{"formula": "Ti2MnN", "sg": "Cmcm, no. 63", "xc": "the learned potential PET-OMATPES, at its own relaxed structure and not DFT's", "MLIP-relaxed volume [Å3/atom]": 13.07, "ML-potential energy of formation for structures optimised with the same potential [eV atom⁻¹]": -1.052, "formation energy with respect to competing phases, with relaxations and energies from the same ML interatomic potential [meV/atom]": 55}
{"formula": "RaThBr6", "sg": "C2/c, no. 15", "xc": "r2SCAN+rVV10", "calculated density [g/cm³]": 5.21, "cohesive energy [eV atom⁻¹]": 4.24}
{"formula": "LiPbF3", "sg": "P63", "xc": "DFT-r2SCAN", "calculated Eg [eV]": 5.53}
{"formula": "K3ScBi2", "sg": "Ibam", "xc": "DFT-r2SCAN", "net magnetic moment μ [μB/atom]": 0.00}